Calculated properties

When an O atom (bonded to 2 In, 1 Ga and 1 Zn; 3.97 Å from the defect) at interstitial H (charge -1; as a hydroxyl; nearest metals Ga at 2.5 Å, Zn at 2.5 Å, Ga at 2.9 Å, Zn at 2.9 Å and Zn at 3.2 Å) in amorphous InGaZnO4 of low density (4.75 g/cm³) is calculated with r2SCAN (remark: such values missed their lab check; a learned potential made the glass; metals trap two of the electrons, and in HSE06 such forms are almost never as stable as charge +1; includes a lasting rearrangement of the glass), the ¹⁷O C_Q is 3.79 MHz and the η (EFG) is 0.05.